Simulation summary

At the r2SCAN+rVV10 level, monoclinic GeAs2Se5 (P2_1, monoclinic) shows an E_f of -0.2 eV per atom.
According to r²SCAN, monoclinic LiLuHfTaO5N (P2_1, monoclinic) has an E_f of -3.0 eV per atom.
At the r²SCAN level, triclinic LaSc2N3 (P1, triclinic) shows an E_f of -1.9 eV per atom.
According to r²SCAN, ScIrZnGa (F-43m) has an E_f of -0.6 eV per atom.
At the r2SCAN+U level, TiGeMoO6 (Pc) shows an E_f of -2.4 eV per atom.
At the r2SCAN+U level, monoclinic Ti3SiO6 (C2, monoclinic) shows an E_f of -3.0 eV per atom.
According to r2SCAN+rVV10, trigonal Sn2GeAs4 (P3m1, trigonal) has an E_f of 0.0 eV per atom.
At the r²SCAN level, monoclinic SrAuSnF7 (P2/m, monoclinic) shows an E_f of -2.8 eV per atom.
According to r2SCAN+U, V3O5 (Cmcm) has an E_f of -2.5 eV per atom. When V3O5 (P2/c) is measured, the formation enthalpy is -1933 kJ/mol (298 K).
According to r2SCAN+U, monoclinic vanadium(III) oxyfluoride (P2/m, monoclinic) has an E_f of -2.8 eV per atom.
According to r²SCAN, hexagonal strontium digallide (P6/mmm, hexagonal) has an E_f of -0.6 eV per atom.
At the r2SCAN+rVV10 level, Ni3P2 (I4/mmm) (no spin) shows an E_f of -0.5 eV per atom.